According to r2SCAN meta-GGA, hexagonal Mg-Cu-Ag compound Mg3Cu2Ag3 [P-62m] (in the Mg3Pd2Ag3 lattice) has a mean nearest-neighbour distance of 2.736 Å and a mean bond length between the Cu site and its 11 nearest neighbours of 2.774 Å.
At the r2SCAN meta-GGA level, CdZn7S5Se3 [P3m1] (on the lattice of MgZn7S5Se3) shows a mean nearest-neighbour distance of 2.361 Å and a mean bond length between the Cd site and its 4 nearest neighbours of 2.549 Å.
According to r2SCAN meta-GGA, CdZn5O6 [P31m] (on the lattice of MgZn5O6) has a mean nearest-neighbour distance of 1.949 Å and a mean bond length between the Cd site and its 4 nearest neighbours of 2.156 Å.
According to r2SCAN+D3(BJ), rhombohedral AlSSi [R-3m] (+1.5% biaxial strain in (0001), no Poisson relaxation) has a mean nearest-neighbour distance of 2.340 Å, a shortest Al nearest-neighbour distance of 2.353 Å and a maximum first-shell Al–neighbour separation r_max of 2.423 Å.
At the r2SCAN meta-GGA level, MgLuPt2Al2 [P-3m1] (on the lattice of MgLaPt2Al2) shows a mean nearest-neighbour distance of 2.713 Å and a mean bond length between the Lu site and its 14 nearest neighbours of 3.330 Å.
According to r2SCAN+D3(BJ), Al2S3 [C2/m] (-3% biaxial strain in the (001) plane, other dimensions held) has a mean nearest-neighbour distance of 2.193 Å, a shortest S nearest-neighbour distance of 2.154 Å and a maximum first-shell S–neighbour separation r_max of 2.290 Å.
According to r2SCAN meta-GGA, cubic beryllium zinc telluride (BeZn3Te4) [P-43m] (+3% biaxial strain in (001), no Poisson relaxation) has a mean nearest-neighbour distance of 2.596 Å, a shortest Be nearest-neighbour distance of 2.541 Å and a maximum first-shell Be–neighbour separation r_max of 2.541 Å.
According to r2SCAN meta-GGA, stishovite (silicon(IV) oxide) [P4_2/mnm] (-3% uniaxial deformation along [100], cell otherwise fixed) has a mean nearest-neighbour distance of 1.756 Å, a shortest O nearest-neighbour distance of 1.756 Å and a maximum first-shell O–neighbour separation r_max of 1.776 Å.
According to r2SCAN meta-GGA, fluorite-type LuH2 [Fm-3m] (+1.5% shear strain between [001] and [110]) has a mean nearest-neighbour distance of 2.154 Å, a shortest Lu nearest-neighbour distance of 2.154 Å and a maximum first-shell Lu–neighbour separation r_max of 2.170 Å.
At the DFT (PBEsol) level, rhombohedral Al6As3GaP4 [R3m] (+2% biaxial strain in (11-20), no Poisson relaxation) shows a mean nearest-neighbour distance of 2.419 Å, a shortest Al nearest-neighbour distance of 2.403 Å and a maximum first-shell Al–neighbour separation r_max of 2.497 Å.
According to DFT (PBEsol), orthorhombic tin vanadium germanide (SnVGe2) [Pmc2_1] (in the SnSiGe2 lattice) has a mean nearest-neighbour distance of 2.602 Å and a mean bond length between the V site and its 4 nearest neighbours of 2.629 Å.
At the r2SCAN meta-GGA level, Ti4ZrN4 [I4/m] (-4.5% biaxial strain in the (001) plane, other dimensions held) shows a mean nearest-neighbour distance of 2.021 Å, a shortest Ti nearest-neighbour distance of 2.004 Å and a maximum first-shell Ti–neighbour separation r_max of 2.106 Å.